vdW-DF-C09 gives HfSnS₄ (P3m1) (biaxial ε_∥ = +1.5%, (0001) plane) a calculated E_g of 0.8 eV.
HSE predicts that Rb2HfBr4I2 (C2/m) (remark: doubtful) has an orientationally averaged effective hole mass (harmonic average) of 2.115 m_e.
r²SCAN predicts that Ba₂Cu₃S₅ (Cmmm) (biaxial ε_∥ = +1%, (001) plane) has an electronic DOS in a window of about ±0.2 eV centered on the Fermi energy of 0.330 states/eV per atom, a strain-induced change in total energy of 2.393 meV/atom and an average in-plane stress (tensile positive) of 1.576 GPa.
PET-OMat-S (machine-learned potential) gives HfNb₂Mn₃ (P4/mmm) a bulk modulus of 186 GPa.
r²SCAN predicts that PbSi₇C₂Ge₆ (Imm2) (remark: without LO-TO splitting) has an ω_max(Γ) of 631 1/cm.
r²SCAN gives GeSi₂N₄ (Fd-3m) a V/N of 9 Å^3/atom.
HSE12s gives BaMn2Sb2 (I4/mmm) (remark: not the ground state; doubtful: it relaxed to a cell whose proportions differ from the given one's by over 8%) a wavenumber of the lowest-lying optical phonon at the Brillouin zone centre (negative if imaginary) of 54.23 1/cm.
HSE06+D3(BJ) predicts that HfSnSe₂Te₂ (P-3m1) (uniaxially strained by -2.4% along [0001]) has a calculated E_g of 0.0 eV.
HSEsol+SOC gives Ni₂AuCd (P4/mmm) (uniaxially strained by +0.5% along [100]) a V/N of 14 Å^3/atom.
GGA-PBEsol predicts that ZrTiGe₂Si₂ (C2/m) has a wavenumber of the lowest-lying optical phonon at the Brillouin zone centre (negative if imaginary) of 101.5 1/cm.
GGA-PBEsol predicts that WRu3Si4 (R3) (+0.75% shear strain between [11-20] and [1-100]) has a calculated E_g of 0.0 eV.
optB88-vdW predicts that IrIn₂ (I4/mcm) (remark: doubtful) has an electronic DOS in a window of about ±0.2 eV centered on the Fermi energy of 0.550 states/eV per atom.
r2SCAN-L gives NbNiRhAl₃ (I4/mmm) a V/N of 14 Å^3/atom.
rVV10 gives SrCa₂SiCl₂ (Immm) (remark: without LO-TO splitting) an ω_max(Γ) of 280 1/cm.
HSE gives Nb4AuSiC2 (P-6m2) (remark: doubtful: it includes the strain energy of another functional's geometry) a heat of formation of -0.6 eV per atom.
HISS gives thallium(I) orthovanadate (Imm2) a V/N of 20 Å^3/atom.
PET-OMat-S (machine-learned potential) predicts that NaBaSb (P4/nmm) has a VRH shear modulus G of 16.19 GPa, a Young's modulus (Voigt–Reuss–Hill average) of 39.98 GPa, a C11 of 50.29 GPa, a C12 of 11.73 GPa, a C13 of 16.70 GPa and a C33 of 36.31 GPa.
r²SCAN gives Ga₂Al₂P₃As (P3m1) an ε(0) of 11.
HSE predicts that K2Li2TiSe4 (C222) (on the lattice of K2Li2TiTe4) has a calculated direct gap E_g,dir of 3.054 eV.
AM05 gives Cd₂Zn₆S₅Se₃ (P3m1) (remark: doubtful: it includes the strain energy of another functional's geometry) a heat of formation of -0.7 eV per atom.
SevenNet-0 (machine-learned potential) predicts that PbCd₂ZnSe₄ (Pm) (biaxial ε_∥ = -1.2%, (001) plane) has a wavenumber of the lowest-lying optical phonon at the Brillouin zone centre (negative if imaginary) of 16.24 1/cm.
r²SCAN gives Zr₃NiO (Cmcm) (biaxial ε_∥ = +0.75%, (010) plane) a wavenumber of the lowest-lying optical phonon at the Brillouin zone centre (negative if imaginary) of 89.38 1/cm.
r²SCAN gives CsKBrI (R3m) an average electron effective mass of 0.37 m_e.
GGA-PBEsol predicts that BaAlGaSe₄ (Ama2) has an average ε_∞ of 5.889 and a zero-frequency electronic refractive index (directional average) of 2.427.
MACE-MPA-0 (machine-learned potential) predicts that NiAu2Zn (Pmmm) has a VRH shear modulus G of 29.89 GPa, a Young's modulus (Voigt–Reuss–Hill average) of 83.35 GPa, a ν (Hill average) of 0.394, a polycrystalline longitudinal elastic wave velocity v_l of 3.479 km/s, a transverse elastic wave velocity in the polycrystal of 1.455 km/s and a Debye temperature from elastic constants of 197.7 K.
r²SCAN gives Cs₃AgF₆ (P-1) (at 4 gigapascals) (remark: doubtful: the cells may be in different spin or electronic states, so their differences needn't come from the stated change) a wavenumber of the lowest-lying optical phonon at the Brillouin zone centre (negative if imaginary) of 55.88 1/cm.
HSE predicts that Sr3CaSe8 (P2) (+1.6% uniaxial strain along [001]) has a cell length a of 8.745 angstrom, a length of lattice vector b of 4.669 angstrom, a c of 9.410 angstrom, a density of 4.514 g/cc, an average nearest-neighbor distance of 2.652 angstrom and a shortest bond length from Se to its first coordination sphere of 2.409 angstrom.
HSE gives cesium bromodichloride (R-3m) a Debye temperature from elastic constants of 116.9 K.
GGA-PBEsol gives Sr3CoO6 (C2/m) (on the lattice of Ba3CoO6) a magnetic moment of 0.3 Bohr magnetons per atom.
HSE predicts that KNaSnF₆ (P312) has a C33 of 23.34 GPa, a C44 of 11.55 GPa, a ν (Hill average) of 0.287, a polycrystalline longitudinal elastic wave velocity v_l of 3.446 km/s, a transverse elastic wave velocity in the polycrystal of 1.883 km/s and a Debye temperature from elastic constants of 239.3 K.
DFT-LDA predicts that Y₃InO (Pm-3m) (remark: without LO-TO splitting) has an ω_max(Γ) of 427 1/cm.
TASK predicts that zirconium(IV) telluride (P2₁/m) has a calculated direct gap E_g,dir of 1.108 eV.